1. KBa₂TaO₅ (Immm): DFT-PBEsol cell volume per atom 17.2 Å3/atom
2. K₂AcLaTe₄ (P2/m): SOGGA cell volume per atom 38.4 Å3/atom
3. Mg₂B₂C (C2/m): MS1 (remark: doubtful) cell volume per atom 13.4 Å3/atom
4. full-Heusler MnFe₂Ge: DFT-r2SCAN (remark: doubtful) cell volume per atom 11.9 Å3/atom
5. ordered Ga₀.₄Al₀.₆As (R3m), at 4 GPa: DFT-r2SCAN cell volume per atom 21.8 Å3/atom
6. Cd2Zn3STe4 (R3m): DFT-PBEsol cell volume per atom 28.5 Å3/atom
7. Sc2GaN3 (P21/m): PET-OMAD-S (machine-learned potential) cell volume per atom 10.6 Å3/atom
8. Na₂HgBr₃Cl (Amm2): DFT-r2SCAN cell volume per atom 28.8 Å3/atom